PET-OMat-S (machine-learned potential) run on Pb5 S4 Te1 (1 1 0) surface (I4/m), 13.4 Å thick layer finished: surface formation energy = 0.25 J/m2
PET-OMat-S (machine-learned potential) run on CsCl-type RuSi (1 1 0) surface (Pm-3m), 12.4 Å thick layer finished: surface formation energy = 1.53 J/m2
MACE-MPA-0 (machine-learned potential) run on Si4 V1 W1 (1 0 0) surface (C2/m), 7.9 Å thick layer finished: surface formation energy = 1.89 J/m2
DFT (PBEsol) run on MgIn2Sb (Cm), (010) surface, 8.2 Å film finished: surface formation energy = 0.41 J/m2